Simulation summary

crystal  symmetry  system  functional  remark  result
monoclinic HfO<sub>2</sub>, space group P21/c, with Sc on 6.25% and P on 6.25% of cation sites  -  zero stress, one Hf<sub>28</sub>Sc<sub>2</sub>P<sub>2</sub>O<sub>64</sub> special quasirandom structure (SQS)  PBEsol  -  mean static dielectric constant at fixed strain 17.7; minimum principal value of the static relative permittivity tensor at fixed strain 15.0; intermediate principal component of the static permittivity tensor (clamped) 17.3; maximum principal static dielectric constant, strain-clamped 21.0
hafnium dioxide  Pca2<sub>1</sub>, orthorhombic  Si dopant on a Hf site complexed with a Ta dopant on a Hf site, energetically preferred configuration in each charge state  r²SCAN  not checked against measurements  relaxation volume (charge state -2, electron reservoir at the VBM) 5.6 Å3; relaxation volume of the defect with charge -2, electron chemical potential at the CBM 2.0 Å3
GaAs(110), with one OH on each top Ga and one H on each top As  -  band of the O-H stretch of OH bonded to Ga (2 modes per cell) at the reacting site after the step O-H* + MoO2Cl2 → O-MoO2Cl* + HCl, 1.4 nm² cell  PBEsol  the product may have lower forms  ⟨d⟩ of the stretching bonds 0.975 Å
solid In2(C6H12NO)2(Me)4 (C6H12NO has SMILES CC([O-])=NC(C)(C)C)  -  molecular crystal, space group P-1, hypothetical packing copied from the Al analogue  rev-vdW-DF2  this method missed its lab check on differences between like compounds; melting and decomposition are ignored; this method overstates metal-organics' vapor pressures, on average over tenfold; this functional's sublimation energies depend on the pseudopotentials  log10 of the vapor pressure in Pa at 25 °C -0.4
the reaction CH2CC* → CHCC* + H* on Co/Si-terminated CoSi2(110)  -  -  RPBE//rev-vdW-DF2  -  E<sub>a</sub> from the adsorbed reactant 0.86 eV
dissociation of BHN(C(CH<sub>3</sub>)(NCH<sub>3</sub>))(CH<sub>3</sub>)* into Me-amd* and BH* on Ru(10-11)  -  Me-amd: N,N'-dimethylacetamidinate  RPBE//rev-vdW-DF2  -  E<sub>a</sub> from the adsorbed reactant 0.74 eV
Ce_Ti-doped TiO<sub>2</sub> anatase (I41/amd) at 3.12% Ti-site occupancy (9.1×10^20 cm^-3)  -  periodically repeated neutral dopants, lattice constants fixed at the undoped r2SCAN values, no SOC  LAK on r²SCAN geometries  not checked against measurements  doping-induced valence band edge shift (aligned at the host cores) -0.018 eV; fraction of spectral weight preserved at the valence band edge 96 %; Ce-projected weight of the valence-band edge 1.4 %; CBM energy of the doped crystal relative to the pristine CBM, after alignment at the host cores 0.029 eV; Bloch spectral weight of the CB edge 93 %; Ce character of the CBM 0.2 %
cubic boron nitride  -  Be dopant on a B site complexed with a Be dopant on a B site, energetically preferred configuration in each charge state  HSEsol  not checked against measurements  lowest principal value of the elastic dipole tensor for q = -1, E<sub>F</sub> = E<sub>VBM</sub> (positive = expansive) 5.4 eV; middle eigenvalue of the elastic dipole tensor, charge state -1, E<sub>F</sub> at the valence band maximum (positive for lattice expansion) 16.8 eV; P<sub>1</sub> in the -1 charge state for E<sub>F</sub> = E<sub>v</sub> (elastic dipole principal values ordered P<sub>1</sub> ≥ P<sub>2</sub> ≥ P<sub>3</sub>, positive for dilatation of the crystal) 18.7 eV
near-interface C_O defect in a-Al<sub>2</sub>O<sub>3</sub>/In<sub>2</sub>O<sub>3</sub>(001) (bixbyite)  -  distance from interface 1 into the amorphous Al<sub>2</sub>O<sub>3</sub>: 0.4 Å  HSE06  one site in one model; a metastable level; this method missed its lab check  -1/-2 ionization level above the VBM of bixbyite In<sub>2</sub>O<sub>3</sub> 2.37 eV
rutile-phase TiO<sub>2</sub> containing 1 La and 1 P in place of Ti atoms per 16 formula units  -  lowest in energy of the configurations sampled, zero-stress P1 structure, undistorted rutile axes a ≤ b, monodomain at 0 K with strain held fixed  PBEsol  the same calculation in r2SCAN+rVV10 missed its lab check; the rutile cell is partly reconstructed; the rutile cell can't hold a distortion that may lower it; the cell is polar, so this may be a frozen ferroelectric's response; undoped rutile TiO2 comes out much too soft  dielectric constant along c between fields of ±1 MV/cm 104; electric polarisation induced by a 1 MV/cm field in the less polarisable sense of the c axis 7.75 μC cm⁻²; energy storage density at 1 MV/cm in the stiffer direction along the c axis 3.73 J/cm³; P<sub>ind</sub> (1 MV/cm, c axis, softer polarity) 10.57 μC cm⁻²; stored energy density at 1 MV/cm along c (softer field polarity) 5.66 J/cm³
amorphous InGaZnO4 with 6.9 OH per nm²  -  C atom (in C8H18N2W; bonded to N and 3 C; one of 2 alike) of the adsorbed product of the step O-H* + O-W(NtBu)2(NMe2)* → (O)2W(NtBu)2* + HNMe2 (earlier: W(NtBu)2(NMe2)2 binds at O-H and loses NMe2 as HNMe2), coverage 0.86 per nm²  PBEsol ΔSCF on r²SCAN+rVV10 geometries  its lab check passed, but had no case like this; one small patch, and a learned potential made the glass; the surface is metastable, as it has a lower form; the product may have lower forms  C 1s core-level binding energy (CLBE, from the surface's pre-adsorption vacuum level, aligned to one measured peak) 290.84 eV
(100)-oriented Si<sub>0.5</sub>Ge<sub>0.5</sub> with a bare surface (tilted dimers, p(2×2) superstructure)  -  O atom (bonded to O, and to Si of the surface) of intact adsorbed O3, adsorbate coverage of 0.82 per nm²  r²SCAN ΔSCF on r²SCAN+rVV10 geometries  one random arrangement of the alloy; at best metastable, as a reacted form is lower; less sure, as electrons probably drifted into a level that the hole pulls down  O 1s core-level binding energy (CLBE, from the surface's pre-adsorption vacuum level, aligned to one measured peak) 536.06 eV
amorphous phase of Ru<sub>48</sub>Al<sub>12</sub>N<sub>40</sub>  -  amorphized by a melt-quench cycle  r²SCAN on PBEsol geometries  some light atoms bonded to each other; not fully relaxed; a learned potential made the glass  approximate Ru share of the PDOS at E<sub>F</sub> 91 %; approximate Al share of the PDOS at E<sub>F</sub> 0.0 %; approximate N share of the PDOS at E<sub>F</sub> 9 %
monoclinic zirconium oxide  P2<sub>1</sub>/c, monoclinic  Fe dopant on a Zr site, charge state -1, 5 unpaired electrons, free-carrier scattering neglected, defect concentration 1 × 10²⁰ cm⁻³, directionally averaged  r²SCAN + T-matrix and Boltzmann transport  this method missed its lab check on dopants that give free carriers; the defect's scattering is probably a little low; leaves out scattering by the defect's spin or reorientation; the host's anharmonic force constants fit less well than usual  κ<sub>L</sub> (300 K, defect IFC perturbation only) 8.84 W m⁻¹ K⁻¹
4H-silicon carbide  -  Mo dopant on a Si site, 4H polytype, charge 0, spin 1, on the quasi-cubic site of Si, about C3v symmetry, nucleus: C with 4 Si at 1.87 to 1.90 Å, 4.76 Å from the atom with the most spin, mean of 6 alike  HSE06  -  isotropic ¹³C hyperfine coupling constant 1.24 MHz; anisotropic ¹³C HFC A<sub>aniso</sub> (A∥ = A<sub>iso</sub> + 2A_aniso) 0.17 MHz; atomic spin population (Voronoi partitioning) 0.001 electrons
hafnium  P6<sub>3</sub>/mmc, hexagonal  substitutional La  r²SCAN  -  magnetic moment on the La atom 0 μ_B; trace of the relaxation volume tensor 9.7 Å3; minimum La-Hf distance 3.21 Å
Si<sub>3</sub>H<sub>8</sub>* dissociation into SiH<sub>3</sub>SiHSiH<sub>3</sub>* and H* on the Si-terminated (112) surface of tetragonal MoSi<sub>2</sub> with 5.6 preadsorbed I atoms per nm²  -  slab area 1.24 × 10⁻¹⁴ cm² per cell  harmonic transition-state theory on RPBE//rev-vdW-DF2  the surface itself rearranges; the barrier may be far too high, as the path may not begin at the reactant's lowest pose; the layer rearranges into a higher form than its reference, and a lower one may exist; the search may have missed a lower arrangement of the layer; the reactant is unbound in this method, so this means little  log10(k<sub>1</sub>/s⁻¹), forward step, T = 200 °C -10.9; log10(k<sub>1</sub>/s⁻¹), forward step, T = 300 °C -6.9; log10(k<sub>1</sub>/s⁻¹), forward step, T = 400 °C -4.1
intermediate in the aqueous oxidation of the Si-C bond of Si(OH)F2-CH3 (a cluster model of a low-k organosilicate) by HO2⁻  -  3 further explicit waters, etchant at 1 mol/L, multistep oxidation; at this point: adduct  ωB97M-V/SMD//B3LYP-D4  -  Si-C Wiberg bond order (bond to the leaving group) 0.75; IAO-derived charge of the silicon center 1.86 e; intrinsic atomic orbital (IAO) charge of the departing carbon -0.93 e
amorphous indium gallium zinc oxide with an atomic ratio of In:Ga:Zn = 2:3:1  -  In atom (bonded to 5 O; to 6 O without the defect; 2.15 Å from the defect) at an O vacancy (charge +2; the missing O was bonded to 4 In; nearest metals In at 2.2 Å, In at 2.4 Å, In at 2.6 Å, Ga at 2.7 Å and In at 2.8 Å)  r²SCAN  such values missed their lab check, which had only other elements; a learned potential made the glass  ¹¹⁵In quadrupole coupling C_Q (eQV_zz/h) -319 MHz; electric field gradient asymmetry parameter 0.35
amorphous Zr2Al2O7  -  reaction Zr-O + HCl → Zr-Cl + H-O of one molecule with one Zr-O bond, at one 2.17 Å bond picked as typical, with the attacked Zr bonded to 8 O, and the leaving O to 1 Al and 2 Zr at angles of 97° and 112° to the bond  r²SCAN on r²SCAN+rVV10 geometries  the same calculation in r2SCAN+rVV10 missed its lab check on reaction energies; a learned potential made the glass; other bonds change too; the search is unsure in glasses with a metal; the molecule splits at another bond first; the attacked bond doesn't fully break  product-state energy with the free molecule plus empty glass as the zero of energy (negative = more stable) 2.58 eV
reaction MoO2(acac)2* → MoO2(CH3C(O)CHC(CH2)O)(acac)* + H* on Mo(321) precovered with 5.4 Si per nm²  -  1.67 nm² cell, acac: acetylacetonate  rev-vdW-DF2  this method missed its lab check on clean surfaces' barriers  E<sub>a</sub> from the adsorbed reactant 0.66 eV; TS energy vs. gas-phase reactant -3.35 eV
pristine Ge(100) in the p(2×2) asymmetric-dimer structure  -  band of the rock of CH2 bonded to C and N (mixed with the rock of CH3 bonded to C; the lower in wavenumber of 2 such; 4 modes per cell) at the reacting site after the step Hf(NEtMe)4 → Hf(NEtMe)3* + NEtMe*, computational cell 1.3 nm² in area  PBEsol  another conformer than in r2SCAN+rVV10; the product may have lower forms  mean harmonic wavenumber weighted by IR intensity 760 cm-1
rutile (titania)  -  Tc dopant on a Ti site, μ<sub>tot</sub>(q = +3) = 0 μB, μ<sub>tot</sub>(q = +2) = 1 μB  HISS  depends on the cell's size; such barriers missed their lab check, and real ones can be far lower  height of the crossing point above the initial-state minimum in the configuration coordinate diagram, electron capture at q = +3 1.06 eV; Marcus-theory energy barrier to electron capture, initial charge +3 1.03 eV
amorphous InZnO_x (In/Zn = 1/3)  -  Zn atom (bonded to 4 O at 2.00 to 2.06 Å), sample 7, generated by quenching, no defect introduced  LAK on r²SCAN geometries  such values missed their lab check; a learned potential made the glass  ⁶⁷Zn quadrupole coupling C_Q (eQV_zz/h) 33.9 MHz
diamond(111), with one H on each top C atom  -  C atom (in C2H5Zn; bonded to 2 H, C and Zn) of the adsorbed product of the step C-H* + ZnEt2 → C-ZnEt* + C2H6, coverage 1.14 per nm²  r²SCAN ΔSCF on r²SCAN+rVV10 geometries  its lab check passed, but had no case like this; the product may have lower forms  C 1s core-level binding energy (CLBE, from the surface's pre-adsorption vacuum level, aligned to one measured peak) 287.91 eV; C 1s chemical shift referenced to the substrate's own C 1s line -0.29 eV; C 1s XPS shift due to initial-state effects, measured from the substrate's own peak -0.85 eV; final-state term of ΔE<sub>B</sub>(C 1s) relative to the substrate peak 0.56 eV
gallium(III) nitride  -  Li dopant on a Ga site complexed with an O dopant on a N site, charge 0, spin 1/2, about Cs symmetry, nucleus: Li with 2 N at 1.94 Å and 1 O at 2.01 Å, part of the defect, 2.43 Å from the atom with the most spin  HSE06  -  smallest-magnitude principal component of the ⁷Li HFC tensor -1.10 MHz; A(⁷Li) principal value (middle in magnitude) -8.63 MHz; ⁷Li principal hyperfine coupling constant of largest magnitude -8.90 MHz
short-circuited RhAl(110)/ZrO<sub>2</sub>(001)/RhAl(110) capacitor with a ferroelectric Pca2_1 film  -  8 cation planes thick, CsCl-type RhAl strained to fit the film, abrupt single-domain model, polarization counted from cubic fluorite, polarized from bottom to top, with one O moved from the film's outermost layer into the electrode at the top interface, one per 80 Å², neutral cell  r²SCAN+rVV10  not checked against measurements; an electrode reconstructed; the defect may be spread over several sites  relaxed O–Al nearest-neighbor distance of the moved O 1.83 Å
pristine Pd(111)  -  O atom (in CO; bonded to C) of the adsorbed product of the step CoCp(CO)2 → Co(C5H5)(CO)* + CO*, adsorbate coverage of 0.95 per nm²  r²SCAN+rVV10  may be in another magnetic state; the product may have lower forms  d_O-C 1.18 Å; height above the topmost non-hydrogen atom of the adsorbate-free surface 2.5 Å
amorphous In-Ga-Zn oxide (In:Ga:Zn = 1:1:4)  -  O atom (bonded to 4 Zn; 2.57 Å from the defect) at an O vacancy holding one H (charge -1; as H on metal; the missing O was bonded to 1 Ga and 2 Zn; nearest metals Zn at 1.4 Å, Ga at 1.8 Å, Zn at 2.0 Å, Zn at 3.4 Å and In at 3.6 Å)  HSE06 on r²SCAN geometries  such values missed their lab check; a learned potential made the glass; it may ionize in a larger cell; metals trap two of the electrons, and in HSE06 such forms are almost never as stable as charge +1  ¹⁷O NMR quadrupolar coupling parameter C_Q -1.33 MHz
first transition state in the aqueous cleavage of the Si-O bond of Si(OH)3-OSi(CH3)3 (a cluster model of a silylated oxide or low-k film) by HF2⁻  -  3 further explicit waters, etchant at 1 mol/L, associative path; at this point: Si-F forms and H transfer  B3LYP-D4/C-PCM  -  Si–O(leaving group) distance 1.643 Å; imaginary frequency (absolute value) 76 cm-1; forming Si–F bond distance 2.628 Å; angle θ between the incipient bond and the bond to the leaving group (LG) 171 degrees
one cadmium atom on an unsupported 1T-TiS<sub>2</sub> monolayer with two sulfur vacancies, one on each side, at the closest possible distance  -  where the adatom comes to rest  r²SCAN+rVV10  this method missed its lab check  d<sub>⊥</sub> from the sheet mid-plane 1.91 Å
copper dialuminide  I4/mcm, tetragonal  Nb diffusing by the vacancy mechanism, on the Al sublattice, in a pair with one Al vacancy  RPBE on r²SCAN geometries  the same calculation in r2SCAN missed its lab check  activation energy of diffusion at a fixed vacancy concentration 0.70 eV